compound & symmetry & case & method & remark & equilibrium activation energy of diffusion by Pd vacancies, from its most stable site (Pd-rich) [eV] & equilibrium activation energy of diffusion by Pd vacancies, from its most stable site (Si-rich) [eV] \\
\hline
palladium silicide & P-62m & niobium impurity atoms dissolved, chemical-potential range limited by precipitation of the pure elements or by vacancies forming spontaneously, without other compounds as competing phases & DFT (r2SCAN) & this method missed its lab check & 4.19 & 2.22 \\